Computed values

Within r²SCAN+rVV10 with HSE06 band edges, an Y vacancy in ScYSe₃ [C2/m] (defect formation energy minimized over growth conditions) (remark: further charges may be stable) is found to have an E_form (E_F at midgap) of 1.96 eV.
Within r²SCAN with HSE06 band edges, S on F's site in SrZnF4 [I41/a] (in the growth that favours it most) (remark: further charges may be stable) is found to have an E_form (E_F at midgap) of 2.45 eV.
A Te antisite on the Se site in ordered MgTe₀.₂₅Se₀.₇₅ [R3m] (under growth conditions most conducive to the defect, on the 3a site at (0, 0, 0.55)) was studied in r²SCAN+rVV10 with HSE06 band edges, where its E_form (E_F at midgap) equals -0.04 eV.
Within r²SCAN with HSE06 band edges, Ga on Si's site in Si2ON2 [Cmc21] (in the growth that favours it most) (remark: further charges may be stable) is found to have an E_form (E_F at midgap) of 0.93 eV.
Within r²SCAN with HSE06 band edges, O vacancy in Lu3Ga5O12 [Ia-3d] (in the growth that favours it most) (remark: further charges may be stable) is found to have an E_form (E_F at midgap) of 0.86 eV.
Within r²SCAN+rVV10 with HSE06 band edges, Ba substituting for Rb in AuRbBr₄ [P2₁/c] (μ_i fixed by the host's decomposition phases) (remark: further charges may be stable) is found to have an E_form (E_F at midgap) of 0.13 eV.
Within r²SCAN with HSE06 band edges, As substituting for Sb in Ir₃Ta₂MgSb₃ [Cc] (under growth conditions most conducive to the defect, on the 4a site at (0.27, 0.42, 0.75)) is found to have an E_form (E_F at midgap) of 0.30 eV.
Within r²SCAN with HSE06 band edges, the O self-interstitial in Zr₇Sr₂O₁₆ [R3̄] (defect formation energy minimized over growth conditions) (remark: further charges may be stable) is found to have an E_form (E_F at midgap) of 0.58 eV.
Within r²SCAN+rVV10 with HSE06 band edges, a Ca antisite on the Mg site in MgCa₅Te₆ [C2/m] (defect formation energy minimized over growth conditions) (remark: Its formation energy is below zero at every Fermi level, so either the crystal takes up this defect in bulk, or a competing phase that would limit it isn't listed) is found to have an E_form (E_F at midgap) of -0.20 eV.
An interstitial H atom in Al₂CaBa₂As₄ [C2/m] (defect formation energy minimized over growth conditions) was studied in r²SCAN+rVV10 with HSE06 band edges, where its E_form (E_F at midgap) equals 1.10 eV.
F on Se's site in Cs2Ac2ZrSe6 [C2/m] (site 8j at 0.21 0.15 0.69, in the growth that favours it most) was studied in r²SCAN+rVV10 with HSE06 band edges (remark: further charges may be stable), where its E_form (E_F at midgap) equals 0.66 eV.
Within r²SCAN+rVV10 with HSE06 band edges, Na vacancy in Na3SiSe4 [P21/c] (site 4e at 0.43 0.61 0.48, in the growth that favours it most) (remark: further charges may be stable) is found to have an E_form (E_F at midgap) of 0.52 eV.
Within r²SCAN with HSE06 band edges, O on S's site in skutterudite Co2Ge3S3 [R-3] (site 18f at 0.05 0.45 0.1, in the growth that favours it most) (remark: further charges may be stable) is found to have an E_form (E_F at midgap) of 1.43 eV.
Within r²SCAN with HSE06 band edges, In substituting for Dy in C-type Dy₂O₃ (under growth conditions most conducive to the defect, on the 8a site at (0, 0, 0)) is found to have an E_form (E_F at midgap) of 0.30 eV.
Within r²SCAN+rVV10 with HSE06 band edges, Si substituting for Ga in GaSc₃Te₆ [Cmc2₁] (defect formation energy minimized over growth conditions) is found to have an E_form (E_F at midgap) of 0.61 eV.
Within r²SCAN+rVV10 with HSE06 band edges, F substituting for Te in MgGeTe₂ [R3̄m] (defect formation energy minimized over growth conditions) is found to have an E_form (E_F at midgap) of 1.44 eV.